compound  system  theory  remark  top optical phonon [cm-1]
cubic vacancy-ordered double perovskite Rb2TeI6  with the lattice vectors of Cs2TeI6  DFT-r2SCAN  without LO-TO splitting  156